Computed values

Within DD-PBE0 on HSE06 geometries, a Mg–Y defect pair (Mg<sub>Al</sub>–Y<sub>Al</sub>) in alpha-aluminum(III) oxide (0 charge state, S = 1/2, symmetry close to C1) is found to have a net unpaired spin on all aluminum atoms combined of -0.02 electrons, a net unpaired spin on all magnesium atoms combined of 0.00 electrons, a net unpaired spin on all oxygen atoms combined of 1.01 electrons and a net unpaired spin on all yttrium atoms combined of 0.01 electrons. Within r2SCAN+rVV10, polar orthorhombic (Pca21) ZrO<sub>2</sub> with Ga on 9.38% of the cation sites and V on 9.38% of the cation sites (fully relaxed Zr<sub>26</sub>Ga<sub>3</sub>V<sub>3</sub>O<sub>64</sub> supercell, one special quasi-random structure) (remark: the polar phase is strongly distorted) is found to have an average Born effective charge of Ga of 3.49 e, an average Born effective charge of Zr of 5.44 e, an average Born effective charge of V of 5.52 e and an average Born effective charge of O of -2.63 e. Within HSE06-D3(BJ)//r2SCAN+rVV10, the reaction CH4(g) → CH3* + H* (dissociative adsorption; CH3 goes to the In rest atom and H to the In adatom) at an adatom and the nearest rest atom (bare In and bare In) on clean In-adatom InN(0001)-(2×2) surface (surface cell area 1.30 nm²) (remark: not checked against measurements; its electronic state is in doubt; the surface has already gained unpaired spins) is found to have an adsorption energy before reaction (negative if bound) of -0.36 eV. Within rev-vdW-DF2 with HSE06 band edges, Cu substituting for Bi (Cu<sub>Bi</sub>) in BiSbTe<sub>3</sub> (P2/m) (ordered alloy, elemental reference states for all atomic chemical potentials) (remark: an unsure finite-size correction; not checked against measurements) is found to have a formation energy for E<sub>F</sub> in the middle of the band gap of 0.75 eV and a most stable charge state with the Fermi level at midgap of -2 e. Within DFT-HSE06, an O₂Si-back-bonded Si dangling bond near the SiO<sub>2</sub>/Si(111) interface (1.4 Å into the amorphous SiO2 from interface 1, total charge 0, reaction: Si• + HCl → Si-Cl + H) (remark: one path at one site in one model; the released atom ends up bonded, not free; an end point may not be fully relaxed; the path dips below its start; not checked against measurements) is found to have a reaction energy, ΔE of -1.24 eV. Sr substituting for Hf (Sr<sub>Hf</sub>) in ordered Hf<sub>0.5</sub>Zr<sub>0.5</sub>O<sub>2</sub> (Pc) (total magnetization (μB): 1 for q = +1, 0 for q = 0) was studied in DD-r2SCAN (remark: the same atoms are lower as another defect; the host itself traps this carrier about as well), where its ε(+1/0) − E<sub>v</sub> equals 1.08 eV and its E<sub>c</sub> − ε(+1/0) equals 5.25 eV. The band of the wag of H bonded to Ru and Si (2 modes per cell) at the reacting site after the step SiH3(NiPr2) → SiH3* + NiPr2* on bare Ru(0001) surface (1.0 nm² supercell) was studied in r2SCAN+rVV10 (remark: such values missed their lab check in r2SCAN+rVV10; the product may have lower forms), where its intensity-weighted harmonic frequency ΣI_iω_i/ΣI_i equals 486 cm-1 and its ω<sub>harm</sub> (D in place of H) equals 347 cm-1. the thermal ALD process for Mo<sub>5</sub>Si<sub>3</sub> with MoO<sub>2</sub>Br<sub>2</sub> as the first precursor and SiH<sub>2</sub>Cl<sub>2</sub> as the second reactant on Si-terminated Mo<sub>5</sub>Si<sub>3</sub>(110) (doses: 10 Pa for 2 s then 100 Pa for 10 s, with 5 s purges) was studied in a mean-field microkinetic model on RPBE//rev-vdW-DF2 (worse than guessing on published processes) (remark: this model missed its lab check; some by-products' volatility is assumed; saturation is unsure, as dense layers rebuild the surface; no growth of Mo5Si3, with solid SiO2 favoured; that may be false, as this functional puts deposition too far uphill), where its net growth per cycle of molybdenum at a deposition temperature of 100 °C equals 0.00 atoms/nm², its net growth per cycle of silicon at a deposition temperature of 100 °C equals 0.00 atoms/nm², its net growth per cycle of molybdenum at a deposition temperature of 200 °C equals 0.00 atoms/nm², its net growth per cycle of silicon at a deposition temperature of 200 °C equals 0.00 atoms/nm², its net growth per cycle of molybdenum at a deposition temperature of 400 °C equals 0.021 atoms/nm² and its net growth per cycle of silicon at a deposition temperature of 400 °C equals 0.042 atoms/nm². Within HSE06-D3(BJ)//r2SCAN+rVV10, the etch step (*Ge)Ge(OH)3 + HF(g) → *GeH + GeF(OH)3(g) (HF breaking the last Ge-Ge back bond) on Ge(111), with one H on each top Ge atom (1.25 nm² cell) (remark: its k-points omit Γ, so the gap may be too wide) is found to have a position of the slab's lowest empty electronic level after the step and loss of any gaseous product (vacuum level set to zero) of -3.05 eV. Within r2SCAN+rVV10//rev-vdW-DF2, the reaction Ir(CH2CHCHCH2)(Cp)* → Ir(CH2CHCHCH2)* + (Cp)* on Ir(111) precovered with 5.6 NH per nm² (1.61 nm² cell) (remark: the same calculation in rev-vdW-DF2 missed its lab check on clean surfaces' barriers; the layer rearranges into a lower form than its reference; the layer has a lower arrangement that the search missed; counts from the reactant's rearranged layer; the top may be too high, as its layer is in a higher form than the reactant's; the search may have missed a lower arrangement of the layer; DFT didn't follow the whole path) is found to have a forward activation barrier from the adsorbed reactant of 2.34 eV. A surface Si atom (bonded to Si and 2 Ge, and to Cl of the adsorbate; 0.6 Å below the adsorbate-free surface's top heavy atom) beside intact adsorbed Si2Cl6 on uncovered (100) face of Si<sub>0.5</sub>Ge<sub>0.5</sub>, reconstructed into asymmetric dimers with primitive (2×2) periodicity (adsorbate coverage of 0.82 per nm²) was studied in HSE06 ΔSCF on r2SCAN+rVV10 geometries (remark: its lab check passed, but had no case like this; one random arrangement of the alloy; at best metastable, as a reacted form is lower), where its E<sub>B</sub>(Si 2p3/2) (adsorbate-free surface E<sub>vac</sub> = 0, calibrated to one experimental line) equals 105.01 eV and its silicon 2p3/2 core-electron binding energy shift (ΔCEBE) from the same level in the substrate equals 0.78 eV. Si<sub>2</sub>H<sub>6</sub> adsorbed on the Br-precovered (6.5 nm⁻²), Si-terminated (112) surface of tetragonal MoSi<sub>2</sub> (1.24 nm² surface supercell) was studied in rev-vdW-DF2 (remark: this method missed its lab check on clean surfaces; the surface itself rearranges; the layer has a lower arrangement that the search missed), where its binding energy to the surface (negative if bound) equals -0.35 eV and its ΔE<sub>ads</sub> relative to the clean surface (positive = weaker adsorption) equals 0.04 eV.